First-principles data

Nb6MoPd [Cmmm], at 3 GPa by r²SCAN => cell parameter a 6.455 Å, b-axis lattice constant 12.90 Å, cell parameter along the c axis 3.271 Å, crystal density 9.266 g/cc, average nearest-neighbor distance 2.788 Å, d_min(Nb–first shell) 2.770 Å
Na2TlNbO4 [I-42m] by GGA-PBEsol => average electronic part of the relative permittivity 3.919, direction-averaged n(0) 1.980, linear birefringence (e-ray index minus o-ray index) -0.012